Simulation summary

crystal  space group  theory  remark  highest zone-center phonon [cm⁻¹]
ordered In0.8Ga0.2P0.8As0.2  Imm2, orthorhombic  PET-OMat-S (machine-learned potential)  without LO-TO splitting  327